Computed values

URb$_2$O$_2$S$_2$ [C2/m] was studied in r2SCAN+rVV10, where its elastic constant C$_{46}$ equals 5.6 GPa.
RbKZn$_2$P$_2$ (rubidium potassium zinc phosphide) [P$\bar{3}$m1] was studied in r2SCAN+rVV10 shifted to the HSE06 gap, where its n$_∞$ equals 2.60, its high-frequency relative permittivity equals 6.74, its n at 589 nm equals 2.96, its birefringence in the long-wavelength limit equals 0.615, its refractive-index anisotropy at 589 nm equals 0.925 and its photon energy hν at the 1 per micron onset of direct absorption equals 1.67 eV.
Ta$_4$Nb$_3$Cr intermetallic [P4/mmm] was studied in r2SCAN, where its magnitude of m$_s$(Cr) with SOC equals 1.06 Bohr magnetons.
Within r2SCAN, Y4RhSb [P21/m] is found to have a net magnetization of 0.00 μ_B/atom.